Computed values

NaBrCl₂ (space group No. 166)
functional: DFT-LDA
remark: doubtful: the cell is unstable against strain in DFT
elastic stiffness c11: 17.45 GPa
elastic stiffness c12: 33.43 GPa
elastic stiffness c13: 14.49 GPa
elastic stiffness c33: 21.92 GPa
elastic stiffness c44: 11.85 GPa

Sr₂Cd₃O₅ (space group No. 65)
functional: PET-OMat-S (machine-learned potential)
remark: without LO-TO splitting
highest-frequency Γ mode without LO–TO splitting: 548 cm^-1

B₄Al₂N₃P₃ (space group No. 21)
functional: GGA-PBEsol
Debye temperature (elastic): 904.1 K

ordered Hg₀.₂₅Mg₀.₇₅Te (space group No. 38), uniaxial strain ε = +2% along [001]
functional: HSE06 hybrid DFT
theoretical E_g (direct): 1.677 eV

B3 beryllium sulfide, under biaxial strain of -0.75% in the (110) plane
functional: EV93
theoretical band gap: 3.7 eV
experimental value: unstrained BeS (F-43m): band gap = 5.5 eV

ordered AgPbBr₀.₅Cl₂.₅ (space group No. 8)
functional: r2SCAN meta-GGA
remark: doubtful
reciprocal of the direction-averaged inverse hole effective mass: 1.163 m₀

tetragonal potassium azide (space group No. 140), uniaxial strain ε = -3% along [100]
functional: HSE06 hybrid DFT
theoretical E_g (direct): 5.531 eV

PbSi6C7 (space group I-4m2)
functional: r2SCAN meta-GGA
theoretical band gap: 1.0 eV